{"formula": "D03-ordered Fe3Al", "case": "neutral hydrogen interstitial, Al-rich limit, 32-atom supercell", "xc": "PBEsol", "E_form [eV]": 0.21}
{"formula": "Ti2NbZn", "sg": "P4/mmm", "case": "neutral Ti vacancy, 32-atom cell, from the pure elements", "xc": "PET-OMat-S (machine-learned potential)", "E_form [eV]": 2.09}
{"formula": "CuMnSeTe", "sg": "Cm", "case": "neutral Mn-on-Cu antisite, 32-atom cell, from the pure elements", "xc": "PBEsol", "E_form [eV]": 0.06}
{"formula": "RuCu2O5", "sg": "No. 12", "case": "neutral copper vacancy (5-fold site), 32-atom host supercell, chemical potentials taken from the elemental phases", "xc": "HSE06", "remark": "doubtful: it includes the strain energy of another functional's geometry", "E_form [eV]": 1.57}
{"formula": "Sr2ZnIn2", "sg": "No. 12", "case": "neutral strontium vacancy (8-fold site), 30-atom host supercell, chemical potentials taken from the elemental phases", "xc": "MACE-MPA-0 (machine-learned potential)", "E_form [eV]": 1.88}
{"formula": "Li2ThTl2S4", "sg": "No. 12", "case": "neutral thorium vacancy, 36-atom host supercell, chemical potentials taken from the elemental phases", "xc": "PBEsol", "E_form [eV]": 8.05}
{"formula": "K2Ag2TiSe4", "sg": "No. 21", "case": "neutral selenium-on-silver antisite defect (site 2 of 2), 36-atom host supercell, chemical potentials taken from the elemental phases", "xc": "SevenNet-l3i5 (machine-learned potential)", "E_form [eV]": 0.92}
{"formula": "Na2AgSbCl6", "sg": "R3", "case": "neutral O interstitial, 40-atom cell, from the pure elements", "xc": "r2SCAN+D4", "E_form [eV]": 0.82}
{"formula": "D019 Mg3Y", "sg": "No. 194", "case": "neutral magnesium interstitial, Mg-rich limit, 24-atom supercell", "xc": "LDA", "remark": "doubtful: it includes the strain energy of another functional's geometry", "E_form [eV]": 1.19}
{"formula": "Nb2W2Ge3Si5", "sg": "Pmm2", "case": "neutral Ge vacancy (site 3 of 3), 24-atom cell, from the pure elements", "xc": "PBEsol", "E_form [eV]": 2.98}
{"formula": "Sc2ZrO", "sg": "No. 65", "case": "neutral oxygen vacancy, 36-atom host supercell, chemical potentials taken from the elemental phases", "xc": "r2SCAN+rVV10", "E_form [eV]": 6.49}
{"formula": "La6Ga2NO", "sg": "No. 225", "case": "neutral lanthanum vacancy, 30-atom host supercell, chemical potentials taken from the elemental phases", "xc": "PBEsol", "E_form [eV]": 1.80}
{"formula": "In2Ga4PAs5", "sg": "Cm", "case": "neutral Ga vacancy (site 3 of 4), 36-atom cell, from the pure elements", "xc": "vdW-DF3-opt2", "remark": "doubtful: it includes the strain energy of another functional's geometry", "E_form [eV]": 3.09}
{"formula": "AuCu2AlS4", "sg": "I-42m", "case": "neutral S-on-Au antisite, 32-atom cell, from the pure elements", "xc": "r2SCAN+SOC", "E_form [eV]": 1.38}
{"formula": "Ti2CoNi2Si10", "sg": "No. 166", "case": "neutral nickel vacancy, 45-atom host supercell, chemical potentials taken from the elemental phases", "xc": "GAM", "remark": "doubtful: it includes the strain energy of another functional's geometry", "E_form [eV]": 3.27}
{"formula": "In2AlAsSb2", "sg": "No. 6", "case": "neutral antimony-on-indium antisite defect (site 4 of 4), 24-atom host supercell, chemical potentials taken from the elemental phases", "xc": "BEEF-vdW", "remark": "doubtful: it includes the strain energy of another functional's geometry", "E_form [eV]": 1.34}
{"formula": "Al4Hf2ZrC6", "sg": "R-3m", "case": "neutral Zr-on-Hf antisite, 52-atom cell, from the pure elements", "xc": "SG4", "remark": "doubtful: it includes the strain energy of another functional's geometry", "E_form [eV]": 0.15}
{"formula": "Ti5Ru6Sb", "sg": "No. 71", "case": "neutral titanium vacancy (site 3 of 3), 24-atom host supercell, chemical potentials taken from the elemental phases", "xc": "HSE06", "remark": "doubtful: it includes the strain energy of another functional's geometry", "E_form [eV]": 4.13}
{"formula": "NbCoAl", "sg": "No. 38", "case": "neutral aluminum-on-cobalt antisite defect (site 2 of 3), 36-atom host supercell, chemical potentials taken from the elemental phases", "xc": "MACE-MPA-0 (machine-learned potential)", "E_form [eV]": 0.46}
{"formula": "La2TiIr4Ge3", "sg": "No. 115", "case": "neutral hydrogen interstitial, 30-atom host supercell, chemical potentials taken from the elemental phases", "xc": "AM05", "remark": "doubtful: it includes the strain energy of another functional's geometry", "E_form [eV]": -0.21}
{"formula": "CoNi2Cu3Al6", "sg": "No. 65", "case": "neutral aluminum-on-copper antisite defect (next to 8 Al, 3 Cu and 3 Ni), 24-atom host supercell, chemical potentials taken from the elemental phases", "xc": "HSE06", "remark": "doubtful: it includes the strain energy of another functional's geometry", "E_form [eV]": 1.32}
{"formula": "HfMoO4", "sg": "No. 141", "case": "neutral xenon interstitial, 24-atom host supercell, chemical potentials taken from the elemental phases", "xc": "PBEsol", "E_form [eV]": 9.90}
{"formula": "IrCo3Si2", "sg": "No. 26", "case": "neutral silicon-on-cobalt antisite defect (next to 4 Co, 4 Ir and 5 Si), 24-atom host supercell, chemical potentials taken from the elemental phases", "xc": "r2SCAN", "E_form [eV]": 0.43}
{"formula": "In4Ga3Sb7", "sg": "No. 8", "case": "neutral gallium vacancy (site 1 of 3), 42-atom host supercell, chemical potentials taken from the elemental phases", "xc": "LDA", "remark": "doubtful: it includes the strain energy of another functional's geometry", "E_form [eV]": 2.45}